Computed values

According to HSE06 on r2SCAN geometries, an O atom (bonded to 1 In and 3 Zn; 3.15 Å from the defect) at interstitial H (charge -1; as a hydroxyl; nearest metals In at 2.5 Å, Ga at 2.5 Å, Ga at 2.6 Å, Zn at 2.6 Å and In at 3.1 Å) in amorphous InGaZnO<sub>4</sub> with a low mass density of 5.53 g cm⁻³ (remark: such values missed their lab check; a learned potential made the glass; metals trap two of the electrons, and in HSE06 such forms are almost never as stable as charge +1; includes a lasting rearrangement of the glass) has a ¹⁷O quadrupolar coupling constant C_Q of 2.44 MHz.